First-principles data

r²SCAN predicts that KLuO₂ (space group R-3m) has an ε_∞ of 3.43, a lowest optical phonon frequency ω_opt(Γ) of 104 cm^-1 and a maximum zone-center phonon frequency with LO-TO splitting of 523 cm^-1.
r²SCAN gives Li2PO2N (space group Cmc21) an ε_∞ of 2.86.